Computed values

| formula | system | method | remark | result |
|---|---|---|---|---|
| Br-exchanged Ge(100)-(2×1):H (one H per dimer atom) with 0.8 H per nm² converted to Br | reaction H(surface) + HBr(g) → Br(surface) + H2(g), 1.28 nm² cell | r2SCAN+rVV10 | this method missed its lab check on metals | mean energy of reaction for building up this coverage from zero -0.89 eV |
| initially bare ZrN(100), after adsorbing 1.2 Br per nm² | reaction HBr(g) → Br(surface) + 1/2 H2(g), 0.84 nm² cell | RPBE//r2SCAN+rVV10 | not checked against measurements | mean energy of reaction for building up this coverage from zero -2.12 eV |
| GaN(10$\bar{1}$0) terminated by one OH per top Ga and one H per top N, after OH→F substitution of 2.0 per nm² | reaction OH(surface) + 1/2 F2(g) → F(surface) + 1/2 O2(g) + 1/2 H2(g), 0.99 nm² cell | RPBE//r2SCAN+rVV10 | not checked against measurements | mean energy of reaction for building up this coverage from zero -0.66 eV |
| SrO-terminated (001) surface of tetragonal SrTiO$_3$, bare before adsorbing 0.8 HCl per nm² | reaction HCl(g) → HCl(surface, split or whole), 1.21 nm² cell | rev-vdW-DF2//r2SCAN+rVV10 | not checked against measurements | mean energy of reaction for building up this coverage from zero -2.48 eV |
| N-adsorbed W(110) (θ = 14.2 N/nm², initially adsorbate-free surface) | reaction N(g) → N(surface), 0.85 nm² cell | rev-vdW-DF2//r2SCAN+rVV10 | r2SCAN+rVV10 missed its lab check; a rebuilt layer, which a real surface needn't reach | mean energy of reaction for building up this coverage from zero -6.58 eV |
| 1.9 Br/nm² adsorbed on the initially bare 4H-SiC (11$\bar{2}$0) surface | reaction Br(g) → Br(surface), 1.07 nm² cell | r2SCAN+rVV10 | this method missed its lab check on metals | mean energy of reaction for building up this coverage from zero -3.12 eV |
| initially bare Co(0001), after adsorbing 19.0 H per nm² | reaction H(g) → H(surface), 0.63 nm² cell | r2SCAN+rVV10 | this method missed its lab check | mean energy of reaction for building up this coverage from zero -2.86 eV |
| initially clean β-Si$_3$N$_4$(10$\bar{1}$0) surface after adsorption of 2.3 HBr molecules per nm² | reaction HBr(g) → HBr(surface, split or whole), 1.32 nm² cell | r2SCAN+rVV10 | not checked against measurements; a rebuilt layer, which a real surface needn't reach | mean energy of reaction for building up this coverage from zero -4.36 eV; mean energy of reaction for raising the coverage from 1.5 per nm² to this value -4.44 eV |